Simulation summary

r²SCAN run on NiVGe (P21/m, No. 11) finished: mean Bader charge on vanadium atoms = 1.08 e, mean Bader charge on nickel atoms = -0.41 e, mean Bader charge on germanium atoms = -0.68 e